Computed values

compound	symmetry	functional	unscreened plasma energy of free electrons [eV]	lowest plasmon [eV]	sunlight absorbed by an opaque piece [%]	daylight through a 10 nm film [%]	width of hyperbolic range [eV]	mean interband ε2 from 800 to 2500 nm
ScCu4S4	I-42m	r²SCAN	2.28	18.38	75	82	0.00	2.3